First-principles data

optB88-vdW gives Sn2Ni3Sb2 [C2/m] (-1% (100) biaxial strain) a mean atomic volume of 19.0 Å³ per atom.
PBE predicts that Ni8AuFe3 [Pmmm] (remark: doubtful: it includes the strain energy of another functional's geometry) has an enthalpy of formation of -0.02 eV atom⁻¹.
HSEsol gives LiSbSe2 [Fddd] a calculated bandgap of 0.00 eV.
HSE06 predicts that NiTe [P6_3/mmc] (lattice fixed to that of CrTe) has a magnetization M of 0.84 μB/atom.
MS2 gives an ultrathin sheet of WTe2 a calculated direct gap E_g,dir of 1.221 eV.
optB88-vdW predicts that PbAg2GeTe4 [Ama2] (-0.8% (001) biaxial strain) has an electron effective mass m* of 0.67 m_0.
In the lab, Si3N4 (amorphous) shows an electron mass of 0.5 m_e (film, approximate value). PBEsol gives β-Si3N4 (+2% (11-20) biaxial strain) an electron effective mass m* of 0.50 m_0.
r2SCAN gives Cr4MgSrO8 [Imm2] a maximum local spin moment of 2.900 μB.